crystal  space group  method  result  experimental value
Ga5SbAs4  I-4m2  r2SCAN meta-GGA  density 5.348 g/cm³; average nearest-neighbour interatomic distance 2.483 angstrom; lattice constant a 4.079 angstrom; length of lattice vector c 28.74 angstrom; mean Sb-site bond distance (CN = 4) 2.596 angstrom  -
beryllium monoxide  Fm3̄m  GGA-PBEsol  density 3.504 g/cm³; average nearest-neighbour interatomic distance 1.810 angstrom; lattice constant a 3.619 angstrom; mean Be-site bond distance (CN = 6) 1.810 angstrom  BeO (P63mc): density 2.9 g/cm³ (293 K)